YSc2PtGa3Ge2 in Amm2, neutral H interstitial, 36-atom cell, from the pure elements by DFT (r2SCAN) -> E_f 0.44 eV
calcium thallium mercury fluoride CaTl2HgF6 in P1, no. 1, neutral vacant Tl site (6-fold site), 30-atom supercell by DD-r²SCANH -> calculated highest occupied to lowest unoccupied eigenvalue gap 3.045 eV, cell spin magnetic moment 1 μB, maximum atom-resolved spin moment 0.414 μB
cesium thallium chloride Cs2TlCl5 in I4mm, no. 107, (100)-oriented surface, 11.6 Å slab by HISS+SOC -> conduction band minimum below the vacuum level 4.29 eV
Ba2Ag4SnGe3 in P-4m2, neutral Ag vacancy (site 2 of 3), 40-atom cell, from the pure elements by DFT (r2SCAN) -> E_f 1.13 eV
Zr-Cr-Zn compound Zr4CrZn3 in P4/mmm, no. 123, (110)-oriented surface, 6.9 Å slab by DFT-LDA -> work function φ 3.62 eV
Ba2MgBi2 in Cmc21, (110) surface, 19.2 Å film by hybrid DFT (HSE06) -> ionization energy 3.03 eV
HfZrS2Se2 in Cm, no. 8 by vdW-DF3-opt2 (remark: doubtful: it includes the strain energy of another functional's geometry) -> formation enthalpy -1.55 eV per atom
disilicon carbide in I-4m2, no. 119, (100)-oriented surface, 4.9 Å slab by DFT (r2SCAN) -> average DOS within approximately ±0.2 eV of the Fermi level 0.278 states/eV per atom
Mg2Pb3S3Se2 in R-3m, no. 166, (11-20)-oriented surface, 6.0 Å slab by rSCAN -> calculated minimum direct energy gap 0.487 eV
Sc6AlN7 in R-3, O substituting for N (next to 6 Sc), 1 in 14 by DFT (r2SCAN) -> lattice constant a 8.300 Å, unit cell dimension c 7.688 Å, ⟨d⟩ from the doped site to its 6 NNs 2.266 Å, change in cell volume per atom -0.478 %
Ta-Rh compound Ta5Rh in P4/mmm, no. 123, Sn on the Ta site (site 2 of 3), 1/20 substitution by r²SCAN+rVV10 -> energy of substitution -0.15 eV
gallium aluminum antimonide Ga2AlSb3 in P6_3mc, no. 186, (10-10)-oriented surface, 3.7 Å slab by HISS+SOC -> calculated minimum direct energy gap 2.134 eV
cesium yttrium thallium selenide CsY2TlSe4 in P-6m2, no. 187, (11-20)-oriented surface, 4.1 Å slab by DFT (PBEsol) -> surface energy σ 0.42 J m-2
Ca2Pb4TeSe3S2 in Pmm2 by r²SCAN-L -> photon energy at which the absorption coefficient reaches 10 μm⁻¹ 1.977 eV, reflectivity at 589 nm 39.33 %, index of refraction n for 589 nm light 4.263, extinction coefficient k at 589 nm 0.637, index of refraction n for 193 nm light 0.953, extinction coefficient k at 193 nm 1.957
Pt4S3Se3Te2 in P1, no. 1, vanadium on the Pt site (next to 5 S and 1 Se), 1/8 substitution by r²SCAN+D3(BJ) -> energy of substitution -1.31 eV
In2TeSe in P3m1, neutral In vacancy (site 3 of 4), 32-atom cell, from the pure elements by DFT-LDA (remark: doubtful: it includes the strain energy of another functional's geometry) -> E_f 2.01 eV
TlInCdGeSe4 in I222 by DFT-LDA -> mean atomic volume 24.7 Å³ per atom
In3Ga2P2As3 in Cm, no. 8, (010)-oriented surface, 4.1 Å slab by DFT (PBEsol) -> calculated minimum direct energy gap 1.736 eV
Cu3AsS4 in Pmn2_1, no. 31, Bi on the As site, 1/4 substitution by DFT (PBEsol) -> energy of substitution 0.36 eV
BaCrP2O7 in P-1, Au substituting for Cr, 1 in 4 by LDA+U -> cell spin magnetic moment 11 μB, maximum atom-resolved spin moment 3.804 μB
Ru-Rh compound Ru2Rh in P-3m1, no. 164, neutral interstitial C atom, 54-atom supercell by DFT (r2SCAN) -> largest host-atom relaxation distance 0.082 Å
orthorhombic copper metagermanate, Pb on the Ge site, 1/8 substitution by N12 (remark: not the ground state; doubtful: the moment doesn't fit the electron count, so bands are partly filled on this k-mesh) -> cell spin magnetic moment 4.787 μB, maximum atom-resolved spin moment 0.504 μB
V2ReMoS8 in Pmm2, neutral S vacancy (next to 2 Mo and 1 V), 24-atom cell by rVV10 -> average DOS within approximately ±0.4 eV of the Fermi level 0.327 states/eV per atom, spin polarisation of the electronic states near the Fermi level -1.94 %, cell spin magnetic moment 0.241 μB, maximum atom-resolved spin moment 0.132 μB
LaPd6In in P4/mmm, Sn substituting for In, 1 in 4 by optB88-vdW (remark: doubtful: it includes the strain energy of another functional's geometry) -> energy of substitution 0.24 eV